Simulation summary

Task: estimate the PET-MAD-S 1.6 (machine-learned potential) result for PbSn5Se2S4 (C2) (remark: doubtful: the cell and its end members may not have kept one structure).
Answer: PbSn5Se6–PbSn5S6 mixing energy (C2/m endmembers as reference) 3.875 meV atom⁻¹